## In2O3 in the amorphous state, reaction In-O + NH3 → In-NH2 + H-O of one molecule with one In-O bond, at one 2.16 Å bond picked as typical, with the attacked In bonded to 6 O, and the leaving O to 4 In at angles of 100°, 110° and 127° to the bond, with the molecule beside it, before it reacts
r2SCAN+rVV10 results
remark: a learned potential made the glass; other bonds change too
QTAIM charge of the attacked In center: 1.92 e
q_Bader(leaving O): -1.27 e
Bader charge q of the N from the incoming molecule: -1.36 e
net atomic charge of the transferred H from Bader analysis: 0.44 e

## As-doped γ-InSe (space group R3m), 3.12% As on the Se sublattice, 5.3×10²⁰ cm⁻³, bulk layered crystal, periodic array of neutral dopants, site beside 3 In (in its layer's lower half, along z), at the undoped r2SCAN+rVV10 lattice, a competing form, moved to the site beside 3 In (in its layer's upper half, along z), site symmetry 3m
r2SCAN+rVV10 results
remark: not checked against measurements
energy relative to the preferred configuration with 3m site symmetry: 0.01 eV
mean As nearest-neighbour bond length: 2.596 Å
magnitude of the As off-centring from the lattice site: 0.17 Å

## Rh in Fm-3m, Sc migration by the vacancy mechanism, on Rh's site, paired with a vacancy of Rh
optB86b-vdW on r2SCAN geometries results
remark: the same calculation in r2SCAN missed its lab check on differences between solutes
diffusion activation energy at the equilibrium vacancy concentration: 3.71 eV
activation energy of diffusion at a fixed vacancy concentration: 1.67 eV

## cubic Y2O3 in Ia-3, Zr on Y's site next to Zr on Y's site, charge -1, spin 1/2, on the Y site with 6 O at a mean 2.28 Å and the Y site with 6 O at a mean 2.28 Å, about C1 symmetry, nucleus: O with 1 Zr at 2.17 Å and 3 Y at 2.26 to 2.31 Å, 2.17 Å from the atom with the most spin
DD-PBE0 on HSE06 geometries results
¹⁷O Fermi contact term: -6.76 MHz
uniaxial hyperfine constant b of the oxygen-17 nucleus (A∥ = a + 2b): -3.65 MHz
¹⁷O quadrupole coupling constant: -1.06 MHz
spin-up minus spin-down electron count in the atom's Voronoi cell: 0.057 electrons

## wurtzite AlN in P63mc, Hf on Al's site next to a vacancy of Al, charge -1, spin 1/2, about C1 symmetry, nucleus: Hf with 5 N at 1.93 to 2.54 Å, part of the defect, 4.3 Å from the atom with the most spin
DD-PBE0 on HSE06 geometries results
remark: the isotropic part lacks core polarization
isotropic hyperfine coupling constant of ¹⁷⁷Hf: -0.33 MHz
axial part (A∥ − A_iso)/2 of the ¹⁷⁷Hf hyperfine tensor: 0.13 MHz

## amorphous In-Ga-Zn oxide (In:Ga:Zn = 1:2:1), Zn atom (with a share of the trapped electrons; neighbours O at 1.92, 2.07 and 2.34 Å; nearest metal In at 2.53 Å; 4.04 Å from the defect) at interstitial H (charge -1; as a hydroxyl; nearest metals Zn at 2.3 Å, Zn at 2.4 Å, Ga at 2.6 Å, Zn at 2.8 Å and Ga at 3.1 Å)
r2SCAN results
remark: a learned potential made the glass; metals trap two of the electrons, and in HSE06 such forms are almost never as stable as charge +1
increase in s-electron count within the atomic sphere relative to the same atom without the defect: 0.09

## GeSe2 in the amorphous state, reaction Ge-Se + HF → Ge-F + H-Se of one molecule with one Ge-Se bond, at one 2.38 Å bond picked as typical, with the attacked Ge bonded to 4 Se, and the leaving Se to 2 Ge at an angle of 80° to the bond
PBE0-D3(BJ) on r2SCAN+rVV10 geometries results
remark: the same calculation in r2SCAN+rVV10 missed its lab check on reaction energies; a learned potential made the glass
energy of reaction from the separated gas molecule and glass, negative when energetically favored: 0.40 eV

## VN in P-6m2, vacancy-mediated migration of Ga, on N's site, paired with a vacancy of N
RPBE on r2SCAN geometries results
remark: not checked against measurements; a structure wasn't relaxed in its final electronic state
vacancy–solute binding energy, positive for attraction: 0.50 eV

## 2H-MoS2, Cl_S-Nb_Mo associate, 2H polytype, at the measured lattice, charge 0, atom: Cl with 2 Mo at 2.47 Å, 1 Nb at 2.50 Å and 5 S at 3.17 to 3.19 Å, part of the defect
r2SCAN results
net Bader charge on Cl in the ground state: -0.54 e

## HfO2 in Pca21, La_Hf defect, charge 0, spin 1/2, about C1 symmetry, nucleus: O with 3 Hf at 2.04 to 2.14 Å, 4.55 Å from the atom with the most spin
r2SCAN on HSE06 geometries results
remark: a lower, rearranged state exists; the electron may be partly the host's own
¹⁷O quadrupole coupling constant: 1.34 MHz
spin-up minus spin-down electron count in the atom's Voronoi cell: 0.027 electrons

## single Pb atom adsorbed on clean TiN(111) with Ti as the outermost layer
RPBE results
remark: the same calculation in r2SCAN+rVV10 missed its lab check on metal adatoms; the program warned about an electronic state; the slab's magnetism may be an artefact
E_b of the adatom relative to the free atom (negative = bound): -3.592 eV

## amorphous oxide of In and Ga in the atomic ratio 2:1, In atom (bonded to 6 O; 2.90 Å from the defect) at an O vacancy with one H 4.3 Å away (charge -1; as H on metal; the missing O was bonded to 2 In and 1 Ga; the metals nearest to the vacant site are In at 1.8 Å, In at 2.0 Å, In at 2.2 Å, In at 2.3 Å and In at 3.8 Å)
HSE06 on r2SCAN geometries results
remark: such values missed their lab check, which had only other elements; a learned potential made the glass; it may ionize in a larger cell; metals trap two of the electrons, and in HSE06 such forms are almost never as stable as charge +1
¹¹⁵In quadrupolar coupling constant C_Q: -296 MHz

## amorphous oxide of Ga and Zn in the atomic ratio 1:1, H atom (neighbours Zn at 1.60 Å (which has 3 O), Zn at 1.92 Å (3 O); nearest O at 2.51 and 2.68 Å) at an O vacancy with one H 2.2 Å away (charge -1; as H on metal; the missing O was bonded to 1 Ga and 3 Zn; the metals nearest to the vacant site are Ga at 1.5 Å, Zn at 1.7 Å, Zn at 1.8 Å, Zn at 2.0 Å and Ga at 3.3 Å)
LAK on r2SCAN geometries results
remark: such values missed their lab check, which had only other elements; a learned potential made the glass; metals trap two of the electrons
²H quadrupole coupling constant C_Q: 0.051 MHz
EFG tensor asymmetry: 0.49

## association complex formed by Ga(C2H5)(CH3)2 and Zn(C2H5)2 in the gas phase before they exchange ligands to yield Ga(C2H5)2(CH3) and Zn(C2H5)(CH3), singlet
ωB97X-D3(BJ) results
Ga–C distance (bond broken in the reaction): 2.00 Å
MBO(Ga–C) for the bond broken during the reaction: 0.98
Zn–C distance (bond broken in the reaction): 2.01 Å
MBO(Zn–C) for the bond broken during the reaction: 0.84
Ga-C bond distance (bond that forms during the reaction): 2.57 Å
Ga-C Mayer bond order (bond formed by the reaction): 0.15

## HfAl2O5 in the amorphous state, one Kr atom, at one cell's bottleneck, in a ring of 1 Al, 4 Hf and 5 O atoms, centred 1.61 Å from the nearest atom of the undisturbed glass, closest contact Kr to Al 2.43 Å, at the transition state
r2SCAN+rVV10 results
remark: a learned potential made the glass; bonds of the glass change; a lower path may be missing
Bader charge on Kr: 0.00 e
maximum host-atom displacement: 1.12 Å
strain energy E_strain of the host glass: 4.77 eV
residual deformation energy of the host after guest removal: 0.18 eV

## ordered Hf0.5Zr0.5O2 in Pc, O_i defect, net spin 1 μB at charge -1 and 0 μB at charge -2
DD-r2SCAN results
remark: one charge is never the lowest (negative U); the host also self-traps holes; such values missed their lab check
vertical transition energy for radiative hole capture, initial charge state -2: 0.60 eV
vertical hole photoionization energy of the defect in charge state -1: 4.01 eV